Calculated properties

Calculations on Co4Ni4Si3Ge (Pm) (uniaxially strained by -2% along [010]) with DFT (PBE) yield an energy difference ΔE with respect to the unstrained lattice of 3.092 meV atom⁻¹ and a uniaxial tensile stress (negative in compression) of -4.538 GPa.

Calculations on FeCr2S2Se2 (C2/m) (+1.6% biaxial strain parallel to (001)) with MACE-MPA-0 (machine-learned potential) yield an energy difference ΔE with respect to the unstrained lattice of 2.662 meV atom⁻¹ and an average in-plane stress (tensile positive) of 1.497 GPa.

Calculations on SnGe (Imm2) (+2.4% biaxial strain parallel to (100)) with PET-MAD-S 1.6 (machine-learned potential) yield an energy difference ΔE with respect to the unstrained lattice of 9.245 meV atom⁻¹ and an average in-plane stress (tensile positive) of 2.123 GPa.

Calculations on HfMoN2 (P-3m1) (-1% biaxial strain parallel to (0001)) with PET-OMat-S (machine-learned potential) yield an energy difference ΔE with respect to the unstrained lattice of 2.413 meV atom⁻¹ and an average in-plane stress (tensile positive) of -3.422 GPa.

With PET-OMAD-S (machine-learned potential), we obtain for PtCuSn2 (P-3m1) (-0.8% biaxial strain parallel to (0001)) an energy difference ΔE with respect to the unstrained lattice of 1.404 meV atom⁻¹ and an average in-plane stress (tensile positive) of -1.453 GPa.

Calculations on wurtzite BAs (P63mc) (+2% biaxial strain in the (0001) plane) with CHGNet 0.3.0 (machine-learned potential) yield an energy difference ΔE with respect to the unstrained lattice of 5.890 meV atom⁻¹ and an average in-plane stress (tensile positive) of 3.193 GPa.

With DFT-LDA, we obtain for Ti4GaAl3 (Pmmm) (+1% biaxial strain parallel to (010)) (remark: doubtful: it includes the strain energy of another functional's geometry) an energy difference ΔE with respect to the unstrained lattice of 11.91 meV atom⁻¹.

Calculations on Mn6SnGe (P4/mmm) (uniaxially strained by +1.5% along [100]) with SevenNet-l3i5 (machine-learned potential) (remark: not the ground state) yield an energy difference ΔE with respect to the unstrained lattice of 1.318 meV atom⁻¹ and a uniaxial tensile stress (negative in compression) of 2.029 GPa.

Calculations on MgPd3 (Cmmm) (uniaxial ε_[001] = -3.6%, ε⊥ = 0) with DFT (PBE) (remark: doubtful) yield an energy difference ΔE with respect to the unstrained lattice of 12.19 meV atom⁻¹.

With PET-OMAD-S (machine-learned potential), we obtain for Ba2BiTaO6 (Pmm2) (+1.5% biaxial strain parallel to (100)) an energy difference ΔE with respect to the unstrained lattice of 2.441 meV atom⁻¹ and an average in-plane stress (tensile positive) of 1.461 GPa.

With LDA (VWN), we obtain for hexagonal gadolinium oxide (+1% biaxial strain parallel to (0001)) (remark: doubtful: it includes the strain energy of another functional's geometry) an energy difference ΔE with respect to the unstrained lattice of 6.453 meV atom⁻¹.

With Stillinger-Weber (force field), we obtain for Cd5S4Se (Imm2) (-1.2% uniaxial strain along [001]) an energy difference ΔE with respect to the unstrained lattice of 0.999 meV atom⁻¹ and a uniaxial tensile stress (negative in compression) of -1.025 GPa.